Simulation summary

- MgSn5Te6 (C2/m, #12), V_Sn, site 4h at 0 0.17 0.5, in the growth that favours it most: r²SCAN+rVV10 with HSE06 band edges (remark: Its formation energy is below zero at every Fermi level, so either the crystal takes up this defect in bulk, or a competing phase that would limit it isn't listed) formation energy with the Fermi level at midgap -1.01 eV
- ZnAl2Se4 (I-4, #82), Zn_Al, site 2b at 0 0 0.5, in the growth that favours it most: r²SCAN with HSE06 band edges (remark: further charges may be stable) formation energy with the Fermi level at midgap 0.14 eV
- ScInTe3 (Cmc21), Te on In's site, in the growth that favours it most: r²SCAN+rVV10 with HSE06 band edges formation energy with the Fermi level at midgap 1.16 eV
- ZnGa2SiAs4 (I-42m), Al on Si's site, in the growth that favours it most: r²SCAN with HSE06 band edges formation energy with the Fermi level at midgap -0.23 eV
- PrHo3S6 (P21/m, #11), Ho_Pr, in the growth that favours it most: r²SCAN with HSE06 band edges formation energy with the Fermi level at midgap 0.27 eV
- Mg2CdZnSe4 (I-42m), N on Se's site, in the growth that favours it most: r²SCAN+rVV10 with HSE06 band edges formation energy with the Fermi level at midgap 2.22 eV
- zircon-type ScPO4 (I41/amd, #141), O_i, in the growth that favours it most: r²SCAN with HSE06 band edges (remark: further charges may be stable) formation energy with the Fermi level at midgap 4.05 eV
- La4Bi2S9 (Pnma, #62), F_S, site 4c at 0.5 0.25 0.61, in the growth that favours it most: r²SCAN+rVV10 with HSE06 band edges formation energy with the Fermi level at midgap 0.76 eV
- RhGeTe3 (R-3, #148), I_Te, in the growth that favours it most: r²SCAN+rVV10 with HSE06 band edges formation energy with the Fermi level at midgap 1.70 eV
- Ti2Ru3As2 (R3m), Si on As's site, site 3a at 0 0 0.25, in the growth that favours it most: r²SCAN with HSE06 band edges formation energy with the Fermi level at midgap 0.17 eV
- diamond cubic Si (Fd-3m, #227), As_i, in the growth that favours it most: r²SCAN with HSE06 band edges formation energy with the Fermi level at midgap 4.06 eV
- MgAl2S4 (R-3m), Li on Mg's site, in the growth that favours it most: r²SCAN+rVV10 with HSE06 band edges formation energy with the Fermi level at midgap 0.74 eV